First-principles data

Ca2ZrPt4Ge3 in #115
functional: r²SCAN
mean Bader effective charge QB of Ca: 1.44 e
mean Bader effective charge QB of Zr: 1.63 e
mean Bader effective charge QB of Pt: -1.18 e
mean Bader effective charge QB of Ge: 0.07 e

Hf4VIr3 in #139
functional: r²SCAN
average Bader volume of Hf: 13.2 Å^3
average Bader volume of V: 14.1 Å^3
average Bader volume of Ir: 23.8 Å^3

Cs2O in #164
functional: r2SCAN+rVV10
ΔE_hull: 0.0 meV per atom
atomization energy per atom: 2.66 eV atom⁻¹
D_calc: 4.81 g/cm³
observed: Cs2O (R-3m): cohesive energy 2.58 eV per atom (heats of formation); Cs2O (hexagonal, R-3m): density 4.65 g/cm³ (298 K)

CsRb2LiBr4 in #63
functional: HSE06
calculated energy band gap: 5.40 eV

Ca2GeSe4 in P21
functional: r2SCAN+rVV10
ΔE(VB1–VB2): 0.01 eV

TlBa2YCu2O7 in P4/mmm
functional: r²SCAN
G: 59.2 GPa
modulus of elasticity in tension: 151 GPa
Poisson coefficient: 0.28
D_calc: 7.21 g/cm³
bulk modulus: 111 GPa
universal elastic anisotropy (AU): 0.37

double perovskite LiLa2SbO6
functional: r²SCAN
electron effective mass along b: 0.96 mₑ
effective mass of electrons at an angle of 2° to the normal of the ab plane: 1.3 mₑ
electron m* at 2° relative to the a axis: 1.5 mₑ

Sr10Mg5W4MoO30 in #2
functional: r²SCAN
tungsten 5d occupation number per atom: 3.1
occupied W 5d band center relative to the valence band maximum: -4.17 eV
molybdenum 4d occupation number per atom: 3.3
occupied Mo 4d band center relative to the valence band maximum: -4.18 eV
oxygen 2p occupation number per atom: 5.1
occupied O 2p band center relative to the valence band maximum: -2.05 eV